Sc4BiSe3 in Pmmm, -1.2% [010] uniaxial strain / LDA / N(E) within ~0.2 eV of E_F 0.576 states/eV per atom
Y4STe5 in C2/m, using the Sc4STe5 cell parameters / BEEF-vdW / N(E) within ~0.2 eV of E_F 0.310 states/eV per atom
MnFe2Pt2Ni in P4/mmm / r2SCAN (remark: not the ground state) / N(E) within ~0.2 eV of E_F 0.749 states/eV per atom / spin polarization around the Fermi energy -61.08 % / maximum spin magnetic moment on a single atom 3.989 Bohr magnetons
beta-Nb2C in P-31m / HSE06 / N(E) within ~0.2 eV of E_F 0.295 states/eV per atom
Mn6GaSn in P4/mmm / SOGGA (remark: not the ground state; doubtful: the cells may be in different spin or electronic states, so their differences needn't come from the stated change) / N(E) within ~0.2 eV of E_F 0.973 states/eV per atom / spin polarization around the Fermi energy -8.08 % / maximum spin magnetic moment on a single atom 2.427 Bohr magnetons
Hg2Mn2STe3 in Pmmm / HSE06 / N(E) within ~0.2 eV of E_F 0.177 states/eV per atom / spin polarization around the Fermi energy 15.81 % / maximum spin magnetic moment on a single atom 4.583 Bohr magnetons
Ni3AgSn3 in Cm / TM / N(E) within ~0.2 eV of E_F 0.520 states/eV per atom
CoPtSi in P4/nmm, -1.5% [001] uniaxial strain / r2SCAN / N(E) within ~0.2 eV of E_F 0.655 states/eV per atom / E_strain 2.184 meV per atom / applied uniaxial stress (σ > 0 for tension) -3.686 GPa
Ca3PdGa3Ge2 in P-62m, (0001) in-plane biaxial strain of +1% / PBEsol / N(E) within ~0.2 eV of E_F 0.305 states/eV per atom / E_strain 1.185 meV per atom / direction-averaged in-plane stress σ_ip (positive for tension) 1.216 GPa
Cd2LuPt in Cmcm / GAM / N(E) within ~0.2 eV of E_F 0.452 states/eV per atom
Fe3Pt4Ga in Pmmm / HISS / N(E) within ~0.2 eV of E_F 0.227 states/eV per atom / spin polarization around the Fermi energy -16.95 % / maximum spin magnetic moment on a single atom 3.563 Bohr magnetons
TiRh4Zn2Ge in P4/mmm, under biaxial strain of +2% in the (001) plane, other dimensions fixed / r2SCAN / N(E) within ~0.2 eV of E_F 0.327 states/eV per atom / E_strain 14.97 meV per atom / direction-averaged in-plane stress σ_ip (positive for tension) 8.243 GPa
TiNb3W3Al in R3, +1.5% uniaxial strain along [11-20] / HSE06 / N(E) within ~0.2 eV of E_F 0.395 states/eV per atom / E_strain 3.189 meV per atom / applied uniaxial stress (σ > 0 for tension) 4.083 GPa
carbon disulfide (CS2) in P6_3/mmc / HSE06 / N(E) within ~0.2 eV of E_F 0.396 states/eV per atom
B2 TiRu in Pm-3m / PBEsol / N(E) within ~0.2 eV of E_F 0.263 states/eV per atom / Fermi-surface average of v_F 6.892 10⁵ m/s
In3BNAs3 in Cm / PBEsol / N(E) within ~0.2 eV of E_F 0.195 states/eV per atom